DFT results

At the r²SCAN+rVV10 level, one Kr atom in densified form of amorphous SiO2 (at one cell's bottleneck, in a ring of 8 Si and 8 O atoms, centred 1.69 Å from the nearest atom of the undisturbed glass, closest contact Kr to O 2.60 Å, at the transition state) (remark: the glass is a bond-switching model) shows a Bader charge of Kr of 0.02 e, a largest displacement of an atom of the glass of 1.03 Å, a strain energy of the glass of 1.30 eV and a strain energy that stays once the gas is removed of 0.08 eV.